Relaxed structures from a DFT study of randomly placed interstitial B atoms in Co (P63/mmc); 12.0 per 100 lattice sites, begun with parallel moments

They can include metastable forms, forms that only their symmetry keeps from distorting, and reference structures, such as a clean host or a free molecule. Many lattices were held, and may come from another functional. Learned potentials proposed many of the starting structures, and made any amorphous part.

A periodic cell (23 B and 192 Co atoms, net moment 268.9 μB), relaxed in PBEsol with the lattice free:
215
Lattice="11.1524 2.0682 4.3095 4.8243 0.1649 -12.654 -2.4811 12.8049 -0.2028" pbc="T T T"
Co 5.104 5.841 -11.97
Co 4.811 10.134 -11.763
Co 3.659 7.876 -11.694
Co 6.115 8.032 -11.69
Co 7.241 1.541 -11.598
Co 3.62 12.258 -11.606
Co 6.083 3.611 -11.362
Co 7.486 5.989 -11.23
Co 4.8 1.438 -11.097
B 4.473 4.517 -10.651
B 3.61 6.152 -10.6
B 9.121 4.693 -10.54
B 3.363 3.116 -10.365
Co 8.726 9.771 -9.911
Co 10.881 5.401 -9.78
Co 6.118 9.557 -9.799
Co 3.688 9.364 -9.72
Co 4.908 11.617 -9.693
Co 7.314 11.624 -9.726
Co 7.52 7.806 -9.594
Co 2.45 11.501 -9.559
Co 8.765 1.029 -9.494
Co 7.47 3.077 -9.46
Co 5 7.273 -9.52
Co 6.067 5.002 -9.352
Co 9.908 7.608 -9.364
Co 6.236 0.874 -9.333
Co 2.533 7.296 -9.341
Co 3.625 0.803 -9.188
Co 4.935 2.918 -9.162
Co 9.84 3.359 -9.204
Co 8.899 14.147 -9.169
Co 3.653 4.989 -8.989
Co 8.443 5.609 -9.009
B 10.208 11.118 -8.712
B 10.505 12.965 -8.552
B 11.756 8.618 -8.528
B 13.159 2.223 -8.38
B 6.601 6.61 -8.4
B 11.658 6.626 -8.443
Co 14.911 5.554 -7.861
Co 13.498 7.725 -7.771
Co 7.625 9.89 -7.785
Co 4.794 10.028 -7.824
Co 8.618 12.197 -7.753
Co 10.021 9.505 -7.691
Co 6.168 12.103 -7.633
Co 1.257 12.164 -7.452
Co 3.697 12.164 -7.533
Co 7.443 1.45 -7.376
Co 3.7 7.894 -7.364
Co 2.527 10.013 -7.447
Co 4.943 1.453 -7.254
Co 11.237 3.419 -7.34
Co 6.169 3.553 -7.266
Co 10.066 5.618 -7.339
Co 4.964 5.825 -7.254
Co 8.565 7.604 -7.307
Co 13.504 12.088 -7.264
Co 12.237 14.16 -7.284
Co 9.835 1.428 -7.2
Co 8.648 3.583 -7.233
Co 2.413 5.804 -7.226
Co 6.116 8.086 -7.201
Co 12.432 9.927 -7.155
Co 3.688 3.554 -7.145
Co 7.365 5.557 -6.972
Co 12.54 5.59 -6.988
Co 11.004 11.843 -7.003
Co 9.869 14.163 -7.004
Co 13.574 3.533 -6.879
Co 11.102 7.682 -6.927
B 6.173 10.318 -6.588
B 9.099 10.751 -6.556
Co 7.46 11.33 -5.527
Co 4.888 11.358 -5.473
Co 6.125 13.447 -5.484
Co 3.652 13.483 -5.475
Co 7.385 2.716 -5.36
Co 11.023 4.761 -5.351
Co 8.699 9.18 -5.359
Co 3.704 9.287 -5.382
Co -0.065 11.336 -5.42
Co 2.423 11.384 -5.428
Co 3.615 5.007 -5.256
Co 1.174 5.096 -5.258
Co 2.452 7.192 -5.283
Co 12.6 7.343 -5.281
Co 8.56 13.461 -5.322
Co 3.657 0.674 -5.211
Co 2.483 2.798 -5.162
Co 4.894 2.819 -5.209
Co 9.866 2.768 -5.225
Co 5.943 5.001 -5.24
Co 8.758 5.006 -5.238
Co 7.39 7.126 -5.184
Co 4.88 7.163 -5.242
Co 1.314 9.293 -5.187
Co 12.445 11.371 -5.174
Co 11.171 13.504 -5.181
Co 9.881 7.064 -5.12
Co 6.193 9.176 -5.055
Co 11.143 9.324 -5.15
Co 9.901 11.454 -4.968
Co 12.331 2.761 -4.943
Co 13.275 4.956 -4.671
B 7.353 4.241 -4.252
B 11.506 6.222 -4.207
Co 6.068 12.06 -3.472
Co 1.188 3.608 -3.373
Co 1.14 12.079 -3.39
Co 3.617 12.088 -3.442
Co 8.348 12.129 -3.428
Co 7.36 14.248 -3.402
Co 7.349 1.373 -3.303
Co 2.442 5.775 -3.305
Co 4.867 9.947 -3.293
Co 7.413 9.944 -3.269
Co 2.448 9.971 -3.269
Co 11.383 12.172 -3.271
Co 2.385 1.426 -3.201
Co 4.841 1.407 -3.231
Co 6.009 3.515 -3.152
Co 8.707 3.507 -3.153
Co 3.613 3.58 -3.204
Co 4.839 5.746 -3.238
Co 6.134 7.804 -3.161
Co 1.201 7.851 -3.208
Co 3.641 7.866 -3.226
Co 8.642 7.852 -3.19
Co 9.837 9.955 -3.196
Co 9.874 14.132 -3.219
Co 11.163 3.565 -3.102
Co 9.926 5.659 -3.117
Co 7.395 5.773 -3.14
Co 11.15 7.863 -3.087
Co -0.036 10.006 -3.106
Co 12.368 9.98 -3.042
Co 13.603 3.465 -2.865
Co 12.444 5.67 -2.641
B 9.769 12.229 -2.198
B 10.889 10.931 -1.875
Co 1.095 5.129 -1.556
Co 4.916 11.404 -1.456
Co 3.611 13.517 -1.472
Co 6.068 13.501 -1.486
Co 2.328 11.4 -1.39
Co 7.379 11.384 -1.363
Co 7.31 2.724 -1.33
Co 5.98 5.101 -1.282
Co 6.177 9.302 -1.261
Co 8.565 13.497 -1.306
Co 1.242 0.648 -1.204
Co 3.592 0.725 -1.22
Co 9.899 2.838 -1.224
Co 2.258 2.895 -1.203
Co 4.808 2.862 -1.214
Co 8.659 5.014 -1.219
Co 3.61 5.057 -1.214
Co 4.861 7.209 -1.22
Co 7.386 7.167 -1.171
Co 1.204 9.264 -1.154
Co 3.65 9.294 -1.225
Co 8.619 9.258 -1.197
Co 2.434 7.145 -1.089
Co 9.865 7.112 -1.15
Co -0.024 7.223 -1.134
Co -1.3 9.306 -1.063
Co -0.036 11.418 -1.149
Co 12.324 2.787 -0.969
Co 11.064 4.93 -0.974
Co 11.078 9.239 -0.969
Co 9.585 11.362 -0.455
B 7.21 4.241 -0.186
B 0.655 2.108 -0.05
B 2.067 4.643 -0.005
Co 3.643 12.02 0.368
Co 7.293 14.215 0.389
Co 6.193 12.148 0.528
Co 4.967 10.084 0.648
Co 4.793 1.406 0.66
Co 8.618 3.399 0.676
Co 3.546 3.482 0.74
Co 6.146 7.964 0.74
Co 4.935 5.892 0.78
Co 8.674 7.936 0.761
Co 2.448 10.022 0.788
Co 7.549 10.148 0.809
Co 9.859 14.149 0.791
Co 7.316 1.349 0.872
Co 9.759 5.731 0.863
Co 7.377 5.806 0.878
Co 11.056 7.835 0.897
Co 3.746 7.961 0.907
Co 1.243 12.122 0.879
Co 11.034 3.475 1.014
Co 5.875 3.604 0.981
Co 9.913 9.904 1.255
Co 8.446 12.326 1.391
B 3.171 13.09 1.918
B 8.312 14.609 2.021
B 5.903 2.062 2.144
B 9.42 4.161 2.194
Co 4.863 11.918 2.398
Co 6.516 13.745 2.531
Co 7.424 7.393 2.572
Co 6.189 9.569 2.629
Co 11.044 5.141 2.746
Co 7.591 3.213 2.822
Co 9.888 7.257 2.882
Co 8.594 9.378 3.16
Co 8.408 5.424 3.253
Co 7.313 11.527 3.382
Co 8.764 13.447 3.519
Co 10.023 3.023 3.673

A periodic cell (23 B and 192 Co atoms, net moment 269.2 μB), relaxed in PBEsol with the lattice free:
215
Lattice="1.2174 -2.1954 12.3849 -11.2782 -6.4983 0.0496 6.2458 -10.7646 -4.1084" pbc="T T T"
Co 0.01 -11.561 -3.2
Co 1.271 -13.6 -3.058
Co -1.308 -13.548 -3.081
Co 2.572 -11.532 -3.13
Co 3.871 -9.466 -3.07
Co -3.661 -13.959 -2.756
B 5.988 -10.356 -2.708
B -5.566 -15.145 -2.272
B -2.387 -9.036 -2.112
B 2.301 -8.142 -1.99
B -0.813 -15.168 -1.905
Co -5.247 -10.787 -1.695
Co -3.847 -16.234 -1.393
Co -0.543 -10.008 -1.359
Co 2.289 -6.085 -1.285
Co 1.151 -11.74 -1.218
Co 4.07 -7.997 -1.194
Co 3.77 -12.208 -1.055
Co 1.143 -3.712 -1.096
Co -3.635 -12.321 -1.007
Co -7.837 -10.317 -1.004
Co 5.029 -10.124 -1.011
Co 2.652 -9.924 -0.978
Co -2.511 -5.758 -0.987
Co -2.29 -14.346 -0.854
Co -1.306 -12.157 -0.869
Co -6.232 -8.467 -0.907
Co -3.799 -7.965 -0.945
Co -1.367 -7.786 -0.947
Co -0.066 -5.764 -0.88
Co -4.896 -14.176 -0.692
Co 0.22 -13.902 -0.708
Co -6.531 -12.42 -0.61
Co -2.876 -10.188 -0.646
Co 0.903 -8.2 -0.646
B 2.182 -12.926 -0.078
B -4.764 -9.556 -0.083
B -6.236 -10.52 -0.016
B 0.862 -10.142 0.052
Co -6.13 -4.965 0.534
Co 2.967 -7.094 0.639
Co 5.343 -11.455 0.788
Co -8.518 -5.116 0.845
Co -9.952 -7.225 0.879
Co -1.324 -1.076 0.938
Co -4.888 -15.811 0.951
Co 2.364 -11.333 1.008
Co -1.124 -9.357 0.976
Co 3.95 -9.36 1
Co -7.466 -7.331 1.045
Co -3.709 -5.123 1.04
Co 1.355 -5.132 0.971
Co -2.544 -3.017 1.045
Co 0.056 -3.026 0.984
Co -2.457 -15.694 1.087
Co 0 -11.616 1.09
Co -4.891 -11.475 1.142
Co -8.787 -9.464 1.06
Co -4.978 -7.249 1.073
Co -2.528 -7.182 1.113
Co -1.244 -5.049 1.099
Co -3.588 -13.579 1.151
Co -1.178 -13.637 1.215
Co -2.432 -11.521 1.227
Co -0.161 -7.156 1.153
Co -6.074 -13.729 1.396
Co 1.275 -13.707 1.408
Co -7.436 -11.473 1.353
Co -3.583 -9.263 1.404
Co 1.639 -8.942 1.394
Co -6.195 -9.301 1.453
B 1.599 -6.857 1.995
B 3.97 -11.214 2.102
B -6.239 -6.1 2.16
B -5.235 -4.468 2.199
Co -3.648 -16.934 2.684
Co 0.076 -1.455 2.837
Co 0.069 -10.091 2.886
Co -8.698 -8.079 2.941
Co 3.375 -7.831 2.91
Co -1.259 -16.493 3.028
Co -4.521 -14.712 2.997
Co 5.686 -12.308 3.009
Co 5.107 -9.94 3.085
Co -1.351 -7.953 3.137
Co 0.043 -5.747 3.13
Co -3.597 -3.744 3.104
Co -1.199 -3.583 3.084
Co 1.266 -3.613 3.066
Co 0.04 -14.484 3.181
Co -2.341 -14.31 3.158
Co -3.75 -12.22 3.19
Co -1.238 -12.205 3.192
Co 2.474 -10.196 3.176
Co -2.382 -5.784 3.157
Co 2.532 -5.618 3.231
Co 2.479 -14.483 3.283
Co -6.23 -12.342 3.305
Co 1.172 -12.252 3.252
Co -7.493 -10.068 3.263
Co -4.985 -10.097 3.279
Co -2.51 -10.123 3.261
Co -3.748 -7.95 3.305
Co -6.214 -7.84 3.278
Co -7.837 -5.92 3.253
Co 0.968 -8.004 3.399
Co -4.73 -5.886 3.42
Co 3.443 -12.419 3.502
B -6.181 -14.493 3.904
B -4.735 -17.312 4.288
B -0.949 -10.597 4.42
Co -9.833 -7.01 4.577
Co -2.841 -15.882 4.882
Co 3.607 -9.238 4.865
Co -1.072 -13.713 5.031
Co -4.316 -13.586 5.05
Co -0.002 -2.86 5.008
Co 2.207 -7.136 5.125
Co -0.202 -15.914 5.176
Co -5.129 -11.415 5.239
Co 1.076 -9.465 5.184
Co -8.824 -9.268 5.164
Co -7.483 -7.172 5.177
Co -0.238 -7.103 5.238
Co -6.228 -5.018 5.173
Co 1.149 -4.989 5.165
Co -1.296 -4.923 5.192
Co 1.282 -13.839 5.265
Co -2.554 -11.593 5.286
Co 4.95 -11.522 5.314
Co -7.676 -11.375 5.266
Co -6.36 -9.32 5.264
Co -3.901 -9.349 5.282
Co -1.599 -9.07 5.289
Co -5.045 -7.209 5.332
Co -2.639 -7.049 5.254
Co -3.711 -4.948 5.333
Co -2.462 -2.691 5.304
Co -5.302 -15.71 5.365
Co 3.734 -13.753 5.359
Co -6.733 -13.49 5.448
Co 0.116 -11.821 5.351
Co 2.462 -11.458 5.359
Co -3.843 -17.783 6.05
B -10.094 -8.165 6.209
Co -2.633 -14.035 6.436
B 3.79 -10.266 6.591
Co -0.414 -10.175 6.881
Co 3.214 -8.292 6.894
B -8.312 -7.778 6.855
Co 0.997 -7.898 7.133
Co -3.977 -12.219 7.203
Co -6.407 -11.917 7.177
Co -6.289 -7.914 7.246
Co 2.363 -5.779 7.164
Co 1.046 -3.676 7.153
Co -1.53 -16.361 7.338
Co -3.748 -15.759 7.252
Co 2.462 -14.464 7.27
Co -0.195 -14.354 7.285
Co -5.587 -14.293 7.348
Co 6.095 -12.621 7.33
Co 1.241 -12.411 7.261
Co 3.698 -12.228 7.333
Co -2.75 -10.103 7.317
Co -5.145 -9.988 7.294
Co -7.776 -9.904 7.295
Co -3.822 -7.934 7.326
Co -5.046 -5.803 7.293
Co -2.571 -5.821 7.298
Co -0.126 -5.789 7.273
Co -1.387 -3.722 7.333
Co -1.387 -12.256 7.376
Co 5.568 -10.37 7.416
Co -1.389 -7.943 7.366
Co 1.959 -10.194 7.471
B 3.914 -6.874 7.97
Co -9.719 -8.103 8.151
Co -3.421 -17.815 8.369
B 0.187 -9.154 8.425
Co -2.78 -14.059 8.667
B -4.567 -13.316 8.784
Co 4.029 -9.329 8.818
Co -7.751 -7.225 8.949
Co 0.238 -11.157 8.955
Co -2.808 -11.572 9.231
Co 2.39 -7.23 9.189
Co -7.678 -11.626 9.26
Co -5.29 -11.46 9.251
Co -6.487 -9.392 9.277
Co -5.101 -7.261 9.296
Co -2.595 -7.245 9.328
Co -3.807 -5.16 9.336
Co -1.334 -5.162 9.335
Co 1.112 -5.182 9.269
Co -0.078 -2.989 9.311
Co -4.728 -15.455 9.449
Co 2.517 -11.695 9.361
Co -3.996 -9.433 9.395
Co -1.549 -9.424 9.363
Co -0.066 -7.342 9.37
Co -8.895 -9.673 9.478
Co -6.332 -13.753 9.604
Co -0.96 -13.264 9.588
Co 1.696 -9.361 9.701
B -6.641 -6.879 10.532
Co -8.202 -8.164 11.111
Co -5.879 -8.514 11.332
Co -3.622 -8.061 11.264
Co -5.153 -5.654 11.256
Co -1.359 -3.823 11.348
Co 1.243 -3.777 11.336
Co -7.499 -10.37 11.395
Co -2.624 -5.877 11.393
Co -0.101 -5.859 11.367

A periodic cell (23 B and 192 Co atoms, net moment 268.8 μB), relaxed in PBEsol with the lattice free:
215
Lattice="-5.0152 8.4457 8.4125 -5.072 -8.687 8.628 9.7493 -0.0683 8.3069" pbc="T T T"
Co 1.554 0.505 2.433
Co -1.456 0.284 2.779
Co 0.249 -1.534 3.203
B 0.305 0.302 4.008
Co 2.31 1.15 4.748
Co -1.266 3.586 4.876
Co -2.325 1.351 5.169
Co -1.228 -0.728 5.258
Co -0.219 -2.961 5.383
Co -2.676 -2.961 5.513
Co 0.032 1.553 5.511
Co 1.139 -0.772 5.591
Co 3.891 -0.552 5.707
Co 2.468 -2.661 6.099
Co 2.074 2.785 6.424
Co -2.394 -5.909 6.926
Co 6.039 0.423 6.963
Co -2.63 2.996 6.954
Co -1.072 4.932 7.001
Co -1.311 0.591 7.294
Co -0.228 -1.551 7.376
Co -3.91 -3.893 7.477
Co -1.403 -3.684 7.524
Co -2.627 -1.586 7.457
Co 1.15 0.643 7.538
Co 3.564 1.301 7.499
Co 1.005 -3.873 7.553
Co -0.174 2.697 7.594
Co 5.19 -1.808 7.724
Co 2.956 -0.989 7.742
Co -3.656 0.713 7.655
Co -3.495 5.055 7.964
B 1.478 -2.106 8.095
B 5.402 1.972 8.059
B -3.889 -6.036 8.245
B 1.769 2.439 8.309
B 4.755 -0.056 8.4
B -1.947 2.046 8.541
B -1.753 6.052 8.52
B -2.571 -4.895 8.626
Co 8.574 -0.793 8.851
Co 7.229 1.261 9.033
Co -3.781 7.569 9.046
Co 3.476 3.363 9.143
Co -1.49 3.941 9.057
Co -2.4 -6.993 9.229
Co -5.083 -7.337 9.316
Co -1.379 -0.825 9.318
Co 0.038 5.803 9.344
Co -5.042 -3 9.472
Co -2.589 -2.968 9.533
Co -0.061 -2.853 9.5
Co -3.923 -0.895 9.478
Co 1.19 -0.72 9.534
Co -3.681 3.124 9.547
Co -5.11 5.618 9.537
Co 1.183 -5.087 9.629
Co -0.209 1.288 9.596
Co 2.4 -2.894 9.681
Co -5.1 1.222 9.656
Co 4.842 -2.962 9.772
Co 6.211 -0.813 9.789
Co 2.359 1.267 9.775
Co 4.778 1.298 9.803
Co 0.923 3.497 9.753
Co -1.148 -4.875 9.914
Co -4.047 -5.099 9.97
Co 3.675 -0.811 9.954
Co -2.679 0.994 9.966
Co -2.552 5.922 10.301
B 8.225 -1.785 10.472
B -0.714 4.725 10.744
B -2.295 3.938 10.81
Co 7.317 2.542 11.107
Co -5.912 -4.164 11.345
Co -0.172 -1.244 11.28
Co 4.78 2.857 11.343
Co -2.489 -6.034 11.413
Co -2.571 -1.315 11.354
Co -0.492 2.832 11.539
Co -4.112 4.55 11.476
Co 3.649 4.839 11.497
Co -0.226 6.956 11.473
Co -1.211 -7.962 11.64
Co -5.205 -6.514 11.624
Co 2.321 -5.811 11.619
Co 1.102 -3.673 11.551
Co -3.565 -3.487 11.615
Co -5.113 -1.698 11.631
Co 2.344 2.819 11.587
Co -6.449 4.952 11.56
Co 1.048 5.008 11.621
Co -0.014 -5.862 11.658
Co 5.976 -3.76 11.703
Co 3.52 -3.64 11.722
Co -6.306 0.451 11.715
Co 1.052 0.785 11.75
Co -5.188 2.572 11.696
Co 2.236 -1.454 11.755
Co -3.991 0.539 11.838
Co 5.962 0.63 11.779
Co -1.355 0.672 11.835
Co -1.264 -3.314 11.928
Co 4.729 -1.543 11.862
Co 3.548 0.694 11.855
Co 7.001 -1.603 11.967
Co -2.8 2.504 11.961
Co -2.379 7.352 12.21
Co -1.733 4.929 12.434
B -6.633 -2.937 12.669
B 3.78 -6.371 12.805
B 0.477 -2.234 12.782
B -3.534 5.824 12.823
Co -3.924 -5.283 12.974
B -3.088 -2.111 13.103
Co 6.154 3.157 13.093
Co -1.469 -5.344 13.342
Co 0.827 3.498 13.305
Co -6.655 3.488 13.37
Co 4.743 5.563 13.35
Co 1.138 7.601 13.388
Co 5.707 -5.257 13.536
Co -1.251 -1.023 13.454
Co 3.864 3.381 13.455
Co 2.353 5.397 13.55
Co 0.97 -5.066 13.639
Co -7.561 1.081 13.586
Co 2.274 -7.281 13.7
Co -0.163 -7.239 13.746
Co -4.9 -3.01 13.7
Co -6.448 -1.125 13.703
Co -3.631 3.64 13.718
Co 3.225 -4.869 13.796
Co 4.672 -2.979 13.785
Co 2.137 -2.859 13.797
Co 3.507 -0.784 13.809
Co 1.106 -0.655 13.843
Co -4.217 -0.631 13.781
Co -0.251 1.292 13.83
Co 2.356 1.455 13.832
Co 5.978 -0.774 13.888
Co -2.659 1.182 13.942
Co 4.853 1.264 13.9
Co -0.11 5.672 13.942
Co -5.141 1.626 13.978
Co -2.663 -3.659 14.21
Co -7.865 -3.264 14.163
Co -0.377 -3.253 14.195
Co -1.366 3.39 14.167
B 2.343 3.56 14.558
B -4.676 -4.782 14.695
B -5.302 3.609 14.73
B 5.396 4.139 14.678
B 0.983 2.437 14.924
Co -2.608 -1.426 15.244
Co 4.344 -6.033 15.42
Co 2.337 6.811 15.415
Co 4.822 6.865 15.381
Co -0.538 -5.329 15.51
Co 3.398 -8.155 15.62
Co 1.95 -5.92 15.707
Co -7.566 -1.535 15.731
Co -6.283 0.407 15.718
Co 1.023 4.5 15.69
Co 3.644 4.741 15.679
Co 3.41 -3.72 15.819
Co 2.266 -1.551 15.847
Co 4.714 -1.641 15.791
Co -0.141 -1.488 15.795
Co -8.778 0.491 15.768
Co -5.071 -1.648 15.873
Co -1.436 0.501 15.891
Co 3.587 0.498 15.881
Co 1.067 0.594 15.909
Co -2.769 2.603 15.948
Co 4.758 2.643 15.911
Co 1.042 -3.655 16.006
Co -3.905 0.498 15.997
Co 2.444 2.544 16.231
Co -0.407 2.577 16.216
Co -1.359 4.796 16.163
Co -3.781 -4.023 16.33
Co -1.53 -3.314 16.27
Co -5.273 2.515 16.34
B -3.32 -2.143 16.884
Co 3.394 -5.335 17.621
Co 2.194 5.485 17.578
Co -1.58 -1.101 17.766
Co 0.958 -5.241 17.906
Co 2.293 -3.135 17.944
Co 0.959 -1.018 17.867
Co 3.447 -0.981 17.892
Co -6.434 -0.777 17.947
Co 1.046 3.41 17.95
Co -0.242 1.043 17.961
Co 2.235 1.066 17.998
Co -2.643 1.188 17.993
Co 3.611 3.405 17.993
Co -0.165 -3.166 18.138
Co -5.065 1.197 18.139
Co -1.49 3.398 18.078
Co -3.98 -0.828 18.183
Co -2.659 -3.252 18.356
Co 2.187 -1.65 19.836
Co 2.163 2.509 19.841
Co -0.168 2.579 19.755
Co 1.244 -3.841 20.041
Co -0.269 -1.701 19.96
Co -1.464 0.411 19.982
Co 0.963 0.374 19.958
Co -2.695 -1.678 20.082
Co -3.876 0.452 20.151
Co -1.523 -1.086 22.043
Co 0.962 -1.125 21.966
Co -0.176 0.837 22.113
